Task: estimate the r2SCAN+rVV10 result for the band of the antisymmetric deformation of CH3 bonded to N (mixed with the umbrella of CH3 bonded to N; 12 modes per cell) at the reacting site after the step O-H* + Hf(NMe2)4 → O-Hf(NMe2)3* + HNMe2 on β-Si3N4(0001) with 6.0 OH and 6.0 NH per nm² (1.5 nm² cell) (remark: such values missed their lab check in r2SCAN+rVV10; the product may have lower forms).
Answer: ν̃_harm of the band's lowest-wavenumber component 1438 1/cm and ω_harm (highest mode of the band) 1515 1/cm

Task: estimate the r2SCAN+rVV10 result for the band of the bend of CH bonded to two C and two Mo (mixed with the C-C stretch of CH bonded to two C and two Mo; the 3rd highest in wavenumber of 7 such; 2 modes per cell) at the reacting site before the step C5H5* + H* → CpH (earlier: CpH dissociates at a bond to H) on Mo(110) (clean) (slab model with a cell area of 1.1 nm²) (remark: such values missed their lab check in r2SCAN+rVV10).
Answer: ν̃_harm of the band's lowest-wavenumber component 1223 1/cm and ω_harm (highest mode of the band) 1247 1/cm

Task: estimate the r2SCAN+rVV10 result for the band of the bend of SiH bonded to three Si (4 modes per cell) at the reacting site before the step O-H* + O-MoO2Cl* → (O)2MoO2* + HCl (earlier: MoO2Cl2 binds at O-H and loses Cl as HCl) on (2×1)-reconstructed Si(100) surface with each dimer capped by one OH and one H and all OH on the same side of the row (slab model with a cell area of 1.2 nm²).
Answer: ν̃_harm of the band's lowest-wavenumber component 598 1/cm and ω_harm (highest mode of the band) 629 1/cm

Task: estimate the r2SCAN+rVV10 result for the band of the bend of CH bonded to two C and Hf (the 5th highest in wavenumber of 6 such; 2 modes per cell) at the reacting site after the step O-H* + (O)2Hf(C5H5)(NMe2)* → (O)3Hf(C5H5)* + HNMe2 (earlier: HfCp(NMe2)3 binds at O-H and loses NMe2 as HNMe2, then the grafted group loses NMe2 as HNMe2 to another O-H) on a-SiO2 (4.1 OH/nm²) (slab model with a cell area of 1.5 nm²) (remark: such values missed their lab check in r2SCAN+rVV10; one small patch, and a learned potential made the glass; the product may have lower forms).
Answer: ν̃_harm of the band's lowest-wavenumber component 919 1/cm, ω_harm (highest mode of the band) 927 1/cm, band position in the harmonic approximation with the electric vector perpendicular to the surface 927 1/cm and harmonic vibrational frequency (E ∥ surface) 920 1/cm

Task: estimate the r2SCAN+rVV10 result for the band of the antisymmetric C-H stretch of CH3 bonded to Al (4 modes per cell) at the reacting site after the step O-SiMe3* + AlMe3 → O-AlMe2* + SiMe4 (earlier: SiMe3(NMe2) binds at O-H and loses NMe2 as HNMe2) on hydroxyl-terminated α-Al2O3(0001) (15.3 μ-OH/nm²) (slab model with a cell area of 1.4 nm²) (remark: such values missed their lab check in r2SCAN+rVV10; the product may have lower forms).
Answer: ν̃_harm of the band's lowest-wavenumber component 3036 1/cm, ω_harm (highest mode of the band) 3066 1/cm, band position in the harmonic approximation with the electric vector perpendicular to the surface 3065 1/cm and harmonic vibrational frequency (E ∥ surface) 3048 1/cm

Q: What does r2SCAN+rVV10 give for the band of the symmetric C-H stretch of CH3 bonded to C (4 modes per cell) at the reacting site after the step Hf(NEtMe)4 → Hf(NEtMe)3* + NEtMe* on unpassivated Ge(100) reconstructed into asymmetric dimers with p(2×2) periodicity (slab model with a cell area of 1.3 nm²) (remark: the product may have lower forms)?
A: The ν̃_harm of the band's lowest-wavenumber component is 2985 1/cm and the ω_harm (highest mode of the band) is 3016 1/cm.

Task: estimate the r2SCAN+rVV10 result for the band of the C-H stretch of CH3 bonded to N (the 3rd highest in wavenumber of 4 such; 3 modes per cell) at the reacting site after the step Ti(NMe2)4 → Ti(NMe2)3* + NMe2* on Ru(0001) (clean) (slab model with a cell area of 1.0 nm²) (remark: such values missed their lab check in r2SCAN+rVV10; the product may have lower forms).
Answer: ν̃_harm of the band's lowest-wavenumber component 2842 1/cm and ω_harm (highest mode of the band) 2875 1/cm